{"formula": "film of Ga2AsP(100) [zincblende (110)] on MoO3(100)", "xc": "r²SCAN+rVV10 with HSE06 band edges", "valence offset (film less substrate) [eV]": 2.94, "conduction offset (film less substrate) [eV]": 1.50}
{"formula": "film of LaInO3(100) on Ge(110)", "xc": "r²SCAN+rVV10 with HSE06 band edges", "valence offset (film less substrate) [eV]": -2.76, "conduction offset (film less substrate) [eV]": 0.916}
{"formula": "film of NdOCl(001) on BaO2(110)", "xc": "r²SCAN+rVV10 with HSE06 band edges", "remark": "4f levels left out", "valence offset (film less substrate) [eV]": -3.19, "conduction offset (film less substrate) [eV]": -1.11}
{"formula": "film of RbI(110) on K3As(0001)", "xc": "r²SCAN+rVV10 with HSE06 band edges", "valence offset (film less substrate) [eV]": -3.32, "conduction offset (film less substrate) [eV]": 0.558}
{"formula": "film of SrO(100) on MgO(100)", "xc": "r²SCAN+rVV10 with HSE06 band edges", "valence offset (film less substrate) [eV]": 0.454, "conduction offset (film less substrate) [eV]": -1.46}
{"formula": "film of SnO2(100) on As2Te3(001)", "xc": "r²SCAN+rVV10 with HSE06 band edges", "valence offset (film less substrate) [eV]": -3.26, "conduction offset (film less substrate) [eV]": -1.07}
{"formula": "film of RbHoO2(0001) on tetragonal HfO2(101)", "xc": "r²SCAN+rVV10 with HSE06 band edges", "remark": "4f levels left out", "valence offset (film less substrate) [eV]": 5.04, "conduction offset (film less substrate) [eV]": 3.80}
{"formula": "film of ZnF2(110) on SnO2(110)", "xc": "r²SCAN+rVV10 with HSE06 band edges", "valence offset (film less substrate) [eV]": -1.08, "conduction offset (film less substrate) [eV]": 2.22}
{"formula": "Fm-3m NaBr(100) on I-42d CdSiAs2(110), fit 2", "xc": "r²SCAN+rVV10 with HSE06 band edges", "valence offset (film less substrate) [eV]": -2.32, "conduction offset (film less substrate) [eV]": 1.56}
{"formula": "P42/mnm MgF2(100) on P-3m1 CaMg2N2(0001)", "xc": "r²SCAN+rVV10 with HSE06 band edges", "valence offset (film less substrate) [eV]": -6.23, "conduction offset (film less substrate) [eV]": 0.0924}
{"formula": "film of Bi2MoO6(110) on Bi2TeO6(110)", "xc": "r²SCAN+rVV10 with HSE06 band edges", "valence offset (film less substrate) [eV]": 0.0998, "conduction offset (film less substrate) [eV]": 0.179}
{"formula": "film of KCl(100) on GeS(100)", "xc": "r²SCAN+rVV10 with HSE06 band edges", "valence offset (film less substrate) [eV]": -2.45, "conduction offset (film less substrate) [eV]": 2.45}